First-principles data

We ran r2SCAN+rVV10 on the etch step (*O)2SiF(OH) + HF(g) + HF(g) → (*O)SiF2(OH) + *OH + HF(g) (HF breaking the Si-O back bond, with a second HF as the proton's relay) on α-quartz SiO2(0001) with 9.7 geminal silanols per nm² (1.44 nm² cell) (remark: this method missed its lab check on barriers; a higher saddle may lie on the way; the saddle may be that of another motion) and found that its activation energy Ea, referenced to the adsorbed state is 1.61 eV, its ETS relative to the separated reactants is 0.43 eV, its reverse activation energy from the adsorbed products is 1.12 eV and its highest overall barrier between any state and a later state, with the desorption step counted is 1.61 eV.

When the reaction H2S(g) → SH* + H* (dissociative adsorption) at the two atoms of one dimer (bare Ge and bare Ge) on otherwise H-terminated Ge(001)-(2×1) (2.56 nm² cell) is calculated with HSE06-D3(BJ)//r2SCAN+rVV10 with a ωB97M-V cluster correction (remark: r2SCAN+rVV10 missed its lab check on barriers), the Ea (relative to the adsorbed state) is 0.50 eV, the TS energy vs. separated reactants is -0.20 eV and the Ea,rev is 1.72 eV.

When the etch step (*N)2(*NH)Si(NH2) + HF(g) → (*N)2SiF(NH2)···*NH2 (HF adding across the Si-N back bond (to *NH), with a neighbouring group of the surface as the proton's relay) on β-phase Si3N4(0001) with mixed surface termination, 6.0 NH2 plus 6.0 NH per nm² (1.50 nm² cell) is calculated with rev-vdW-DF2//r2SCAN+rVV10 (remark: r2SCAN+rVV10 missed its lab check on barriers), the activation energy Ea, referenced to the adsorbed state is 1.33 eV, the ETS relative to the separated reactants is 0.59 eV and the reverse reaction barrier is 0.26 eV.

When the etch step (*Si)(*SiF)2SiF + MeOH(g) → (*Si)(*SiF)2Si(OCH3) + HF(g) (MeOH replacing F) on F-terminated Si(110) (one F per surface Si atom) (1.25 nm² cell) is calculated with HSE06-D3(BJ)//r2SCAN+rVV10 with a CCSD(T) cluster correction (remark: r2SCAN+rVV10 missed its lab check on barriers), the forward barrier from the adsorbed state is 1.32 eV, the ETS (relative to separated reactants) is 0.87 eV, the reverse activation energy relative to the adsorbed products is 0.64 eV and the maximum energy increase from any state to any later state along the reaction path, counting desorption is 1.32 eV.

We ran r2SCAN+rVV10 on the reaction NH2* + H2S → SH* + NH3 (surface group's replacement) on NH2/H-terminated AlN(10-10) (one NH2 per surface Al, one H per surface N) (0.93 nm² cell) (remark: not checked against measurements) and found that its activation barrier (from an intermediate) is 1.12 eV, its energy of the transition state with respect to the infinitely separated reactants is 0.62 eV, its reverse activation energy relative to the adsorbed products is 1.21 eV and its overall barrier height including desorption, max(Ej − Ei) over all states i and later states j is 1.12 eV.

When the ligand transfer F* + GeCl4 → Cl* + GeFCl3, which hands Cl to a top In atom (originally bonded to 6 F) on InF3(01-12) (1.17 nm² cell) is calculated with r2SCAN+rVV10 (remark: this method missed its lab check on barriers), the activation energy Ea, referenced to the adsorbed state is 0.33 eV, the ETS relative to the separated reactants is -0.26 eV, the reverse activation energy from the adsorbed products is 0.34 eV and the highest overall barrier between any state and a later state, with the desorption step counted is 0.36 eV.

We ran HSE06-D3(BJ)//r2SCAN+rVV10 with a ωB97M-V cluster correction on the etch step (*Si)SiCl3 + *Ge-Cl → *Si-*Ge + SiCl4(g), where the two that stay were already bonded before the step (SiCl4 leaving, with a neighbour's Cl; once the site has reacted with 2 HCl) on Si0.5Ge0.5(100)-(2×1), with one Cl on each dimer atom (1.22 nm² cell) (remark: r2SCAN+rVV10 missed its lab check on barriers; includes the strain of a crowded layer; one random arrangement of the alloy) and found that its activation energy is 1.43 eV and its reverse activation energy from the adsorbed products is 1.10 eV.

We ran rev-vdW-DF2//r2SCAN+rVV10 on the reaction O-H* + AlMe3 → O-AlMe2* + CH4 (first ligand exchange) on OH-terminated α-Al2O3(0001) with a bridging-OH coverage of 15.3 per nm² (1.37 nm² cell) (remark: r2SCAN+rVV10 missed its lab check on barriers) and found that its Ea (relative to the adsorbed state) is 0.83 eV, its TS energy vs. separated reactants is -0.66 eV and its reverse activation energy from the adsorbed products is 1.89 eV.

We ran HSE06-D3(BJ)//r2SCAN+rVV10 on the reaction pyridine → C5H5N(H)* (in which the surface's O-H bond parts, with what it took from the surface in brackets) on a-Ta2O5 with an OH site density of 4.7 sites/nm² (1.27 nm² cell) (remark: r2SCAN+rVV10 missed its lab check on barriers; from a constrained structure, not a true saddle; one patch of a glass that a learned potential made; the slab has a lower form) and found that its activation energy Ea referenced to the adsorbed state is 0.27 eV and its apparent activation energy relative to the separated reactants is -1.28 eV.

When the reaction H(g) + NH2* → NH* + H2(g) (abstraction by a radical) at a surface C atom on (000-1)-oriented 4H-SiC with an otherwise H-saturated surface (a neighbouring C bears H, 0.98 nm² cell) is calculated with r2SCAN+rVV10 (remark: this method missed its lab check on barriers; no saddle was found), the activation barrier (from the start of the path) is 0.00 eV and the overall barrier height including desorption, max(Ej − Ei) over all states i and later states j is 0.07 eV.

We ran HSE06-D3(BJ)//r2SCAN+rVV10 on the reaction Cl* + H* → HCl(g) (recombinative desorption) at the two atoms of one dimer (Ge-Cl and Sn-H) on otherwise H-terminated Ge(001)-(2×1) (2.56 nm² cell) (remark: r2SCAN+rVV10 missed its lab check on barriers) and found that its activation energy is 1.62 eV, its reverse activation energy from the adsorbed products is 0.23 eV and its energetic span δE, max(Ej − Ei) with state j after state i, desorption included is 1.71 eV.

When the reaction Al(CH3)3(g) + H* → Al(CH3)2* + CH4(g) (exchange with a surface group; the molecule's C atom bonds to the surface group's H atom, and the rest of the molecule stays on the surface) at a surface P atom on H-terminated GaP(001)-(2×2) (one H on each dimer, 1.18 nm² cell) is calculated with RPBE//r2SCAN+rVV10 (remark: not checked against measurements), the Ea (relative to the adsorbed state) is 0.64 eV, the TS energy vs. separated reactants is 0.57 eV and the reverse activation energy from the adsorbed products is 0.94 eV.

We ran optB88-vdW//r2SCAN+rVV10 on the reaction CH3O3S* + H2 → MeSO3H + H* at a full inhibitor layer of methanesulfonic acid (bound by MeSO3H → CH3SO3* + ½ H2; 5.7 per nm²) on bare ruthenium(0001) (1.57 nm² cell) (remark: r2SCAN+rVV10 missed its lab check on layers' densities and losses; a higher saddle may lie on the way; the reference surface relaxed to a lower form) and found that its activation energy Ea referenced to the adsorbed state is 1.43 eV and its apparent activation energy relative to the separated reactants is 0.88 eV.

When the reaction [C6H13S]* + Ru(tmm)(CO)3 → [C6H13S]Ru(tmm)(CO)2* + CO (Ru(tmm)(CO)3 = tricarbonyl(trimethylenemethane)ruthenium) at a full inhibitor layer of hexanethiol (bound by HexSH → C6H13S* + ½ H2; 5.6 per nm²), less one molecule per cell, on bare TiN(100) (1.78 nm² cell) is calculated with r2SCAN+rVV10 (remark: not checked against measurements; a higher saddle may lie on the way; an unconfirmed saddle; its electronic state is in doubt; other bonds change too), the activation energy Ea referenced to the adsorbed state is 2.97 eV.